Simulation summary

HSE06 run on Sr3Ir4Ga4 in I-42m finished: DOS within ~0.4 eV of E_F = 0.457 states/eV per atom
HSE06 run on Mg2ScAu4Al in R-3m, No. 166, V_Sc[0] defect, 32-atom supercell finished: DOS within ~0.4 eV of E_F = 0.319 states/eV per atom
HSE06 run on CaPd4Ga6 in P-6m2, No. 187 finished: DOS within ~0.4 eV of E_F = 0.287 states/eV per atom
r2SCAN run on SrYIr4 in F-43m, Na substituting for Sr, 1 in 4 finished: DOS within ~0.4 eV of E_F = 0.630 states/eV per atom